Simulation summary

When AgTeF₆ (Fm-3m) is calculated with r2SCAN, the volume per atom is 19.9 A^3/atom.

We ran HSE06 on CaLaZnIn (F-43m) and found that its E_form is -0.47 eV atom⁻¹.

We ran PET-OMat-S (machine-learned potential) on Nb₃B₄ (Immm) (+3% shear deformation between [010] and [001]) and found that its frequency of the lowest Γ-point optical mode (negative values denote imaginary frequencies) is 188.5 cm^-1.

We ran TASK on In4Al2AsBi5 (P3m1) and found that its calculated energy band gap is 0.00 eV.